{"compound": "gas-phase reaction SnCl3(StBu) → SnCl3 + StBu", "method": "PBE0-D3(BJ)", "r(Sn-S), leaving ligand, reactant geometry [Å]": 2.356, "cumulative Wiberg-Mayer bond order of the leaving ligand to the remaining fragment": 0.96, "k_rel (relaxed force constant) of the bond undergoing dissociation [N/m]": 210, "atoms-in-molecules (AIM) charge on the leaving ligand in the reactant [e]": -0.27, "electronic dissociation energy to unrelaxed fragments [kJ/mol]": 282}